DFT results

SevenNet-0+D3(BJ) (machine-learned potential) run on In2Ga2Se3Te (Cm), +2% biaxial strain in the (100) plane finished: ΔE vs. the undeformed cell = 5.332 meV/atom, mean in-plane stress (negative in compression) = 1.431 GPa
GW (G0W0 from r²SCAN) run on ZnSiN2 (I-42d) finished: computed VBM–CBM gap = 4.81 eV
PBEsol+DMFT run on B2 NiMn (Pm-3m), +1.6% uniaxial strain along [110], other dimensions held finished: largest long-lived d-shell local moment in the paramagnetic state = 3.660 μB, max. instantaneous d moment = 3.788 μB
LDA run on tetragonal Ga1 In2 Rh2 Ru1 (I4/mmm, #139) finished: near-Fermi-level density of states (DOS, window half-width ≈ 0.4 eV) = 0.418 states/eV per atom
r²SCAN run on TiIrAgGa (F-43m) finished: near-Fermi-level density of states (DOS, window half-width ≈ 0.2 eV) = 0.799 states/eV per atom, mean magnitude of the group velocity on the Fermi surface = 3.049 10⁵ m/s, unscreened plasma energy averaged over polarisation directions = 3.907 eV, direction-averaged ρλ = 11.15 10⁻¹⁶ Ω m²
r²SCAN run on Ba2AuCu (R3m), +2.4% uniaxial strain along [1-100] finished: average lateral strain = -0.713 %
HSE06 run on Mg3IrNi2In3 (P-62m) finished: near-Fermi-level density of states (DOS, window half-width ≈ 0.2 eV) = 0.310 states/eV per atom
LDA run on HfZrMoAu (F-43m) finished: E_form = -0.31 eV atom⁻¹
HSEsol run on cubic Li3 Sn1 (Fm-3m, #225), under an applied pressure of 3 GPa finished: computed VBM–CBM gap = 0.00 eV
SevenNet-0 (machine-learned potential) run on cubic Mg1 Pd2 Zr1 (Fm-3m, #225) finished: E_form = -0.68 eV atom⁻¹
r²SCAN run on SrAuGa3 (I4mm) finished: E_form = -0.59 eV atom⁻¹
HSE06 run on rhombohedral Ca2 Nb1 O6 Sc1 (R-3, #148), constrained to the Sr2ScNbO6 lattice finished: average distance from each atom to its closest neighbor = 2.091 Å, mean Ca-site bond distance (CN = 3) = 2.384 Å
PBEsol run on rhombohedral Ba1 Cl1 O6 Rb1 Sr1 (R3m, #160) (remark: doubtful) finished: orientationally averaged electronic relative permittivity ε_r,∞ = 3.610, n_∞ (orientational average) = 1.900
optB88-vdW run on tetragonal ordered Zr0.5Hf0.5Ru (P4/mmm, #123) finished: computed VBM–CBM gap = 0.00 eV
r²SCAN run on rhombohedral F4 H1 Li5 (R-3m, #166), under biaxial strain of +3% in the (0001) plane, other dimensions fixed finished: ε_s = 11.3
OFR2 run on Hf2MoPd (Fm-3m) finished: near-Fermi-level density of states (DOS, window half-width ≈ 0.2 eV) = 0.393 states/eV per atom, mean magnitude of the group velocity on the Fermi surface = 4.370 10⁵ m/s
HISS run on cubic Ni1 Pt1 (Pm-3m, #221) finished: average volume per atom = 12.7 A^3/atom
HSE06 run on monoclinic Ce1 Pd2 Sb2 Zr1 (C2/m, #12), [11-20] axis strained uniaxially by -1.5% finished: net magnetic moment μ = 0.02 μ_B/atom
HSE06 run on hexagonal As1 Au1 Ba1 (P63/mmc, #194) finished: computed VBM–CBM gap = 0.00 eV
r²SCAN run on orthorhombic Au2 K2 S1 Se3 (Amm2, #38), constrained to the Rb2Au2Se3S lattice (remark: without LO-TO splitting) finished: top zone-centre optical mode = 305 cm^-1
mBJ run on monoclinic Bi1 S1 Sb1 Te2 (Cm, #8), [010] axis strained uniaxially by +2% finished: computed E_g^dir = 0.635 eV
r²SCAN+D3(BJ) run on trigonal As1 Ba1 Bi1 O6 (P312, #149) finished: average volume per atom = 15.3 A^3/atom
r²SCAN+D3(BJ)-ATM run on LaSO3Cl (P21/m) finished: average volume per atom = 22.4 A^3/atom
vdW-DF-cx run on Zr3Ag2AuAl3 (P-62m), on the lattice of Zr3Rh2AuAl3 finished: near-Fermi-level density of states (DOS, window half-width ≈ 0.2 eV) = 0.564 states/eV per atom
r²SCAN run on tetragonal lanthanum orthovanadate (I41/a, #88) finished: minimum optical phonon frequency ω_min at the Γ point (imaginary modes negative) = 105.6 cm^-1, mean phonon thermal conductivity κ_ph at a temperature of 300 K = 4.842 W/(m K), κ_ph(300 K) perpendicular to the c axis = 5.276 W/(m K), lattice thermal conductivity κ_L along c at 300 K = 3.975 W/(m K), directionally averaged lattice thermal conductivity at 300 K without isotope scattering = 4.846 W/(m K)
HSE06+D3 run on monoclinic Bi1 I2 Sb1 Te2 (Pm, #6) finished: cell length a = 7.013 Å, b = 4.308 Å, c = 7.470 Å, density ρ = 6.179 g cm⁻³, average distance from each atom to its closest neighbor = 3.037 Å, interaxial angle β in the conventional cell = 90.03 deg
PET-OMAD-S (machine-learned potential) run on orthorhombic C4 V1 Zr3 (Cmmm, #65) finished: E_form = -0.76 eV atom⁻¹
r²SCAN run on monoclinic Co1 Ni1 Zr2 (P21/m, #11), biaxial ε_∥ = +1%, (001) plane finished: cell length a = 5.278 Å, b = 4.074 Å, c = 6.435 Å, density ρ = 7.622 g cm⁻³, average distance from each atom to its closest neighbor = 2.638 Å, minimum first-shell coordination distance d_min of Co = 2.630 Å
PBEsol run on tetragonal Ge2 Hf1 O8 Zr1 (I-4, #82) finished: density ρ = 7.293 g cm⁻³, average distance from each atom to its closest neighbor = 1.838 Å, cell length a = 4.856 Å, c = 10.49 Å, average distance from Zr to its 8 nearest neighbors = 2.196 Å, average distance from Hf to its 8 nearest neighbors = 2.179 Å
r²SCAN+rVV10 run on monoclinic Br4 Nb1 O1 Tl1 (C2, #5), under an applied pressure of 1 GPa (remark: without LO-TO splitting) finished: top zone-centre optical mode = 679 cm^-1
PBEsol run on TaCr2 (Fd-3m), +2% uniaxial strain along [111] finished: computed VBM–CBM gap = 0.00 eV
TASK run on monoclinic C2 N2 Ni1 S1 Se1 (Cm, #8), [010] axis strained uniaxially by -1.5% finished: largest on-site spin moment = 1.461 μB